Simulation summary

Calculations on FeCo₄ [I4/mmm] with MACE-MPA-0 (machine-learned potential) (remark: without LO-TO splitting) yield a top optical phonon of 222 cm-1. Calculations on Ti₂RuAl [P4/mmm] with GGA-PBEsol (remark: without LO-TO splitting) yield a top optical phonon of 321 cm-1. Calculations on TiMoAl₄ [P2/m] with PET-OMat-S (machine-learned potential) (remark: without LO-TO splitting) yield a top optical phonon of 363 cm-1. With PET-OMAD-S+D3(BJ) (machine-learned potential), we obtain for SnGeSe₄ [C2/m] (remark: without LO-TO splitting) a top optical phonon of 251 cm-1. Calculations on NbNiAl₂ [I4̄m2] with MACE-MPA-0 (machine-learned potential) (remark: without LO-TO splitting) yield a top optical phonon of 354 cm-1. Calculations on LaNiZnSi [Cmmm] with MACE-MPA-0 (machine-learned potential) (remark: without LO-TO splitting) yield a top optical phonon of 311 cm-1. Calculations on Mn₂CoNi [P4/mmm] with GGA-PBEsol (remark: without LO-TO splitting) yield a top optical phonon of 300 cm-1. With GGA-PBEsol, we obtain for WGeSi [I4mm] (remark: without LO-TO splitting) a top optical phonon of 369 cm-1.